Simulation summary

AlB2-type NbB2 [P6/mmm]; PET-OMat-S (machine-learned potential); enthalpy of formation -0.69 eV/atom [experiment: formation enthalpy -60 kcal/mol (298 K)]
TiNi3 [P21/m]; MACE-MPA-0 (machine-learned potential); enthalpy of formation -0.41 eV/atom [experiment: TiNi3 (P63/mmc): formation enthalpy -138.8 kJ/mol, or -0.35964 eV/atom (298 K)]